Simulation summary

1. ordered Hg0.4Zn0.6Se in Cm, No. 8, Ga-on-Zn substitution (site 1 of 3), 1 of 9 replaced: optB88-vdW+U calculated gap between filled and empty levels 0.000 eV
2. Cd3PbSe4 in Pm, No. 6: N12 calculated widest gap near the Fermi level 0.650 eV, calculated gap between filled and empty levels 0.650 eV
3. FeLiC2O6 in R-3, No. 148: mBJ (remark: not the ground state) largest spin moment on one atom 4.209 μB
4. Al2PBi in I-42d, No. 122: GGA-PBEsol elastic constant C33 89.47 GPa, elastic constant C44 43.52 GPa, Poisson's ratio (Hill average) 0.276, longitudinal speed of sound in a polycrystal 4.689 km/s, transverse speed of sound in a polycrystal 2.606 km/s, elastic Debye temperature 294.0 K
5. MgZnTe2 in Pnma, (100) surface, 11.2 Å film: HSE06 hybrid DFT mean distance to the nearest neighbour 2.637 Å, distance between the film's outermost nuclei 9.685 Å, shortest distance between two atoms 2.577 Å
6. NbTi3N in Pm-3m, No. 221, neutral N vacancy, periodic cell with 35 atoms: r2SCAN+D3(BJ)+SOC density of states within about 0.4 eV of the Fermi level 0.707 states/eV per atom
7. AuPd14Sc in P4/mmm, No. 123, neutral Pd vacancy (site 3 of 5), periodic cell with 32 atoms: r2SCAN+SOC density of states within about 0.4 eV of the Fermi level 1.269 states/eV per atom
8. Mg3RuPd2Sn3 in P-62m, Ga substituting for Sn, 1 in 9: TM density of states within about 0.4 eV of the Fermi level 0.421 states/eV per atom
9. NiPt3, slab model of the (100) surface, thickness ≈ 8 Å: HISS calculated band gap 0.00 eV
10. TaYO4 in Pmn21, No. 31, neutral Y-on-Ta antisite defect, 24-atom cell, μi = μi(pure element): HSE06 hybrid DFT (remark: doubtful) formation energy 2.39 eV
11. Sc3SiSe2(010) slab in C2/c, No. 15, 5.7 Å slab: GGA-PBEsol work function 3.94 eV
12. Rh2IrTa3 in P4/mmm, No. 123: PET-MAD-S 1.6 (machine-learned potential) formation energy -0.53 eV per atom
13. SrCaTi2O6 in I-42m, (100) surface, 5.4 Å film: r2SCAN meta-GGA mean distance to the nearest neighbour 1.954 Å, distance between the film's outermost nuclei 4.573 Å, shortest distance between two atoms 1.773 Å
14. Al4Au2YSi in P4/nmm, No. 129, Cu-on-Au substitution (5-fold site), 1 of 8 replaced: r2SCAN+D3(BJ)-ATM+SOC density of states within about 0.4 eV of the Fermi level 0.201 states/eV per atom
15. Nb4NiP in P4/mcc, (101) surface, 7.7 Å film: GGA-PBEsol density of states within about 0.2 eV of the Fermi level 1.024 states/eV per atom
16. ZnGaInO4 in R3m, No. 160, Ca-on-Zn substitution, 1 of 4 replaced: HISS calculated widest gap near the Fermi level 4.318 eV, calculated gap between filled and empty levels 4.318 eV; vs expt.: undoped ZnGaInO4 (R-3m): band gap 3.5 eV (single crystal)